Calculated properties

| Compound | Space group | Method | Result |
|---|---|---|---|
| cubic Ca2PdPt | #225 | DFT (r2SCAN) | shortest Ca–Pd distance 3.01 Å; shortest Ca–Pt distance 3.01 Å |
| orthorhombic LaPtAgAl5 | #44 | DFT (r2SCAN) | shortest Pt–Al distance 2.41 Å; shortest Ag–Al distance 2.48 Å; shortest La–Ag distance 3.29 Å |
| tetragonal TiPd2Cu | #139 | DFT (r2SCAN) | shortest Pd–Cu distance 2.69 Å; shortest Ti–Pd distance 2.69 Å |
| triclinic C23H22BrN3O3 | #1 | r2SCAN+rVV10 | shortest C–Br distance 1.90 Å |
| orthorhombic TlHCO2 | #52 | DFT (r2SCAN) | shortest H–C distance 1.11 Å; shortest C–O distance 1.26 Å; shortest Tl–O distance 2.59 Å |
| orthorhombic Na2SrI4 | #74 | r2SCAN+rVV10 | shortest Na–I distance 3.01 Å; shortest Sr–I distance 3.25 Å |
| Ba2EuCl7 | P21/c | r2SCAN+rVV10 | shortest Eu–Cl distance 2.72 Å; shortest Ba–Cl distance 3.09 Å |
| monoclinic Sr7O(BO3)4 | #15 | DFT (r2SCAN) | shortest B–O distance 1.36 Å; shortest Sr–O distance 2.39 Å |
| monoclinic Mo2Rh2Pt | #15 | DFT (r2SCAN) | shortest Mo–Rh distance 2.65 Å; shortest Mo–Pt distance 2.68 Å |
| orthorhombic Ca11AlP9 | #45 | DFT (r2SCAN) | nearest-neighbour P–P distance 2.25 Å; shortest Al–P distance 2.44 Å; shortest Ca–P distance 2.73 Å |
| tetragonal La4RhIn3 | #123 | DFT (r2SCAN) | shortest La–Rh distance 3.09 Å; shortest La–In distance 3.43 Å |
| orthorhombic YSc2Au | #71 | DFT (r2SCAN) | shortest Sc–Au distance 2.87 Å; shortest Y–Au distance 3.09 Å |
| rhombohedral Cs3Tb3PuS8 | #166 | r2SCAN+rVV10 | shortest Pu–S distance 2.71 Å; shortest Tb–S distance 2.76 Å; shortest Cs–S distance 3.48 Å |
| C10H10CdCl2N2S2 | Fdd2 | r2SCAN+rVV10 | shortest N–H distance 1.03 Å; shortest H–C distance 1.08 Å; shortest N–C distance 1.35 Å; shortest C–S distance 1.72 Å; shortest H–Cl distance 2.20 Å; shortest Cd–Cl distance 2.50 Å |
| rhombohedral Cs2NpTa3O12 | #166 | DFT (r2SCAN) | shortest Ta–O distance 1.96 Å; shortest Np–O distance 2.01 Å; shortest Cs–O distance 3.23 Å |
| rhombohedral Zn4Al | #166 | DFT (r2SCAN) | nearest-neighbour Zn–Zn distance 2.70 Å; shortest Zn–Al distance 2.76 Å |
| monoclinic Na4LiCo3O8 | #12 | r2SCAN+U | shortest Co–O distance 1.87 Å; shortest Li–O distance 2.02 Å; shortest Na–O distance 2.23 Å |
| monoclinic LiTcBr6 | #12 | r2SCAN+rVV10 | shortest Tc–Br distance 2.47 Å; shortest Li–Br distance 2.58 Å |
| orthorhombic Ca2Ni2Rh | #71 | DFT (r2SCAN) | nearest-neighbour Ni–Ni distance 2.41 Å; shortest Ni–Rh distance 2.47 Å; shortest Ca–Ni distance 2.93 Å |
| FeNi6Al | P4/mmm | DFT (r2SCAN) | shortest Fe–Ni distance 2.47 Å; nearest-neighbour Ni–Ni distance 2.47 Å; shortest Ni–Al distance 2.49 Å |
| tetragonal NiRhIr6 | #123 | DFT (r2SCAN) | nearest-neighbour Ir–Ir distance 2.68 Å; shortest Ni–Ir distance 2.68 Å; shortest Rh–Ir distance 2.70 Å |
| rhombohedral Na2LiSbCl6 | #146 | r2SCAN+rVV10 | shortest Li–Cl distance 2.50 Å; shortest Sb–Cl distance 2.64 Å; shortest Na–Cl distance 2.72 Å |
| UI2Cl | Cmcm | r2SCAN+rVV10 | shortest U–Cl distance 2.77 Å; shortest U–I distance 3.27 Å |
| CrO3 | P21/c | r2SCAN+rVV10 | shortest Cr–O distance 1.56 Å |